Calculated properties

We ran DFT-r2SCAN on S at the Ru(0001)/Si-terminated 3C-SiC(111) coincidence interface (1 solute per 0.76 nm², 4:3 surface unit cell match, twist angle 30°, SiC strain 1.4% and 1.4%) (remark: this method missed its lab check; an idealized interface, with no sites tried inside the SiC) and found that its Rice-Wang change in work of separation per solute atom, solute on the Ru fracture surface (negative if embrittling) is -3.51 eV and its ΔW_sep per unit area, solute staying with the Ru slab on separation is -0.74 J m-2.

We ran RPBE on Ru substituting for Ti at the coincidence interface of C54 TiSi2(001) with Ru(0001) (0.79 nm²/solute atom, surface cells 1:3, twist θ = 29.9°, ε(Ru) = 2% and 1.4%, a < b < c) (remark: the same calculation in r2SCAN missed its lab check; an idealized interface, with no sites tried inside the Ru; the conductor would break within itself first) and found that its Rice-Wang change in work of separation per solute atom, solute on the Ru fracture surface (negative if embrittling) is 2.52 eV.